Computed values

According to DFT (PBEsol), HfSi₃O₈ in C222 has an atomic volume of 9.9 Å³/atom.
According to DFT (PBEsol), the Ta-Nb-W compound TaNbW₄ in F4̄3m has a density of 16.33 g/cc, a mean nearest-neighbour (NN) spacing of 2.779 Å, a lattice parameter along the a axis of 7.432 Å and an average W-site bond length (6 nearest neighbors) of 2.628 Å.
According to r2SCAN meta-GGA, Zn4SeTe3 in P-4m2 has an atomic volume of 27.0 Å³/atom.
At the r2SCAN meta-GGA level, CdHg3Se4 in P-43m shows a lowest optical-branch frequency at the BZ center (negative for an imaginary mode) of 12.36 1/cm.
At the rev-vdW-DF2 level, the lead aluminum tantalum oxide Pb₂AlTaO₆ in P4/mmm shows a density of 9.651 g/cc, a mean nearest-neighbour (NN) spacing of 2.094 Å, a lattice parameter along the a axis of 3.967 Å, a c-axis lattice parameter of 7.855 Å and an average Al-site bond length (5 nearest neighbors) of 1.963 Å.
At the DFT (PBE) level, cubic perovskite PTO (at 2.5 GPa) shows a lowest optical-branch frequency at the BZ center (negative for an imaginary mode) of -162.9 1/cm.
At the PBE+D3(BJ) level, the molybdenum platinum sulfide Mo₃PtS₈ in P6̄m2 shows an atomic volume of 17.5 Å³/atom.
According to PET-MAD-S 1.6 (machine-learned potential), ZrO2 in P42/nmc (-0.5% uniaxial strain along [001]) has a strain-induced change in total energy of 0.256 meV/atom and a uniaxial stress σ (positive in tension) of -1.442 GPa.
According to rev-vdW-DF2, Sn₄S₃Se₅ in Cm has a heat of formation of -0.39 eV per atom.
According to WC, the yttrium gallium oxide YGaO₃ in R3̄c has a hole eff. mass (directional harmonic avg.) of 1.162 m_0.
According to DFT (PBE), the lead hafnium tin oxide Pb₂HfSnO₆ in Pmm2 (+1% equibiaxial strain in (010)) has a strain-induced change in total energy of 1.786 meV/atom and a direction-averaged in-plane stress σip (positive for tension) of 2.217 GPa.
At the TPSS level, the cesium aluminum sulfide CsAlS₂ in Fd3̄m shows an effective mass of electrons of 0.36 m_0.